In experiments on LuAlO3 (Pnma), the density is 8.4 g/cm³ (298 K, Ce-activated). At the DFT-PBE level, lutetium aluminum oxide (LuAlO3) (#12) shows an a of 11.32 Å, a b-axis length of 3.142 Å, a c-axis lattice parameter of 6.817 Å, a density ρ of 7.087 g/cm^3, a mean distance to the closest neighbouring atom of 1.966 Å and a β angle of the conventional unit cell of 104.9 deg.